DFT results

Compound; Space group; Case; Functional; Volume [Å³ per atom]
Pd3CoSi4; Pm; external pressure of 8 GPa; PBE; 13.6